[r²SCAN] LiMn3O6 (Cm): mass density = 4.68 g/cc, signed distance to the hull of all other phases (positive above) = 14 meV atom⁻¹, cohesive energy per atom = 4.93 eV per atom
[r²SCAN] Fe4Pt5 (I4/mmm): mass density = 15.57 g/cc, signed distance to the hull of all other phases (positive above) = 83 meV atom⁻¹, cohesive energy per atom = 5.48 eV per atom, DOS at the Fermi level = 0.77 per eV per atom
[r²SCAN] Zr6PdZn (I4/mmm): formation energy = -0.24 eV per atom
[r²SCAN+rVV10] (112) La2Ni2Ir surface (Immm), no spin: work function Φ = 2.85 eV
[r²SCAN+rVV10] C2SO4F4 (P21/c), (11-1) surface: specific surface energy = 0.12 J m⁻²
[r²SCAN] Ni2Te3O8 (C2/c): net magnetic moment μ = 0.00 μ_B/atom
[GGA-PBEsol] ScMo (P4/nmm): atomic volume = 18.9 Å³ per atom
[HSE] orthorhombic lanthanum tantalate: calculated minimum direct band gap = 5.02 eV, calculated Eg (with SOC) = 4.89 eV
[r²SCAN] In(TeO3)F (P21/m): net magnetic moment μ = 0.00 μ_B/atom
[r²SCAN] (111) Pd3Zn surface (Pm-3m): specific surface energy = 1.36 J m⁻²
[HSE06 with spin-orbit coupling] K2In7Bi (P-4m2): spin–orbit lowering of the HSE06 gap Eg = 0.00 eV
[r²SCAN+rVV10] Zr2Hg3In3 (Pmmm): compression modulus = 99 GPa